## Sc2YS3 (P-3m1)
PET-OMat-S (machine-learned potential) results
formation energy: -1.91 eV per atom

## ordered In0.2Ga0.4Al0.4As (R3m)
optB86b-vdW results
remark: doubtful: it includes the strain energy of another functional's geometry
formation energy: -0.34 eV per atom

## Li4SrSb2 (R-3m)
PET-OMAD-S (machine-learned potential) results
formation energy: -0.80 eV per atom

## ordered InP0.5As0.5 (Pmn21)
r²SCAN+D4+SOC results
remark: doubtful: it includes the strain energy of another functional's geometry
formation energy: -0.37 eV per atom

## Sn2WSSe5 (P3m1)
rVV10 results
formation energy: -0.23 eV per atom

## Pd3Ca2Ge (R-3m)
SCAN results
formation energy: -0.87 eV per atom

## ZrCs2Br6 (P-3m1)
r²SCAN+rVV10 results
formation energy: -2.12 eV per atom
lab value: ZrCs2Br6 (Fm-3m): formation enthalpy = -1665 kJ/mol (298 K)

## ZrPd2Ga (Fm-3m)
TM results
formation energy: -0.74 eV per atom